Computed values

When CuRhAl2 (P4/mmm) is calculated with r²SCAN+rVV10, the calculated band gap E$_{g}$ is 0.00 eV. We ran BLYP on ordered Cs$_{0.5}$Na$_{2.5}$Bi (P3m1) and found that its calculated band gap E$_{g}$ is 0.00 eV. We ran HISS+SOC on LuScCu$_{2}$O$_{4}$ (P$\bar{3}$m1) and found that its calculated band gap E$_{g}$ is 4.40 eV. We ran DFT-HSE06 on chalcopyrite CdSnAs$_{2}$ (I$\bar{4}$2d) (+1.6% biaxial strain in the (110) plane) and found that its calculated band gap E$_{g}$ is 0.18 eV. When unstrained CdSnAs2 (chalcopyrite, I-42d) is measured, the band gap is 0.26 eV (298 K). We ran rev-vdW-DF2 on WInO$_{4}$ (P2$_{1}$/c) (-3.6% uniaxial strain along [100]) and found that its calculated band gap E$_{g}$ is 0.00 eV. We ran DFT-PBEsol on ordered Cs$_{0.5}$K$_{0.5}$Br (R$\bar{3}$m) (at 2 GPa) and found that its calculated band gap E$_{g}$ is 4.52 eV. We ran DFT-PBEsol on YScIn$_{2}$N$_{4}$ (R3m) (-2% uniaxial strain along [0001]) and found that its calculated band gap E$_{g}$ is 1.15 eV. We ran DFT-HSE06 on Zr$_{3}$TaN (Pm$\bar{3}$m) and found that its calculated band gap E$_{g}$ is 0.00 eV. When GeNb$_{3}$C$_{3}$Sn (Pmm2) (+0.5% biaxial strain in the (001) plane) is calculated with r²SCAN-L, the calculated band gap E$_{g}$ is 0.00 eV. We ran DFT-PBEsol on Pd8B3C (P422) and found that its calculated band gap E$_{g}$ is 0.00 eV. We ran DFT-HSE06 on Ga2AlP3 (I-4m2) (at 1.5 GPa) and found that its calculated band gap E$_{g}$ is 2.26 eV. We ran N12-SX on SrGa4O7 (C2/c) and found that its calculated band gap E$_{g}$ is 4.61 eV. We ran DFT-r2SCAN on RbNaZnS$_{2}$ (C2/c) (+5.4% shear strain between [010] and [100]) and found that its calculated band gap E$_{g}$ is 2.86 eV. We ran DFT-PBEsol on InGa$_{2}$AlSb$_{2}$As$_{2}$ (Cm) (-3% uniaxial strain along [001]) (remark: doubtful: the gap is so narrow that the bands may be crossed or inverted) and found that its calculated band gap E$_{g}$ is 0.09 eV. When La$_{2}$CoNiO$_{6}$ (R$\bar{3}$) is calculated with DFT-r2SCAN, the calculated band gap E$_{g}$ is 0.45 eV. We ran SCAN0 on RbHS (I4/m) and found that its calculated band gap E$_{g}$ is 5.58 eV. When Ba2CaZn3O3S3 (R3) is calculated with DD-r²SCANH, the calculated band gap E$_{g}$ is 4.45 eV. When Er$_{2}$AsO$_{2}$ (I4/mmm) is calculated with DFT-HSE06, the calculated band gap E$_{g}$ is 0.00 eV. We ran DFT-r2SCAN on ZnAl$_{4}$As$_{4}$Se (R3m) and found that its calculated band gap E$_{g}$ is 1.84 eV. We ran MS2 on Ga$_{2}$S$_{2}$Te (I4$_{1}$md) (+1.5% biaxial strain in the (110) plane) and found that its calculated band gap E$_{g}$ is 2.42 eV. When ordered Hf$_{0.5}$Zr$_{0.5}$V$_{5}$ (C2/m) (+0.8% biaxial strain in the (001) plane) is calculated with DFT-HSE06, the calculated band gap E$_{g}$ is 0.00 eV. When Ag$_{2}$VPO$_{6}$ (C2/m) (+2% biaxial strain in the (010) plane) is calculated with DFT (LDA), the calculated band gap E$_{g}$ is 1.87 eV. When Pd$_{5}$Pb (R32) is calculated with DFT-HSE06, the calculated band gap E$_{g}$ is 0.00 eV. We ran DFT-PBEsol on Cu$_{2}$GeSe$_{3}$ (Imm2) (on the lattice of Cu2GeS3) and found that its calculated band gap E$_{g}$ is 0.00 eV. When unstrained Cu2GeSe3 (monoclinic) is measured, the band gap is 0.78 eV.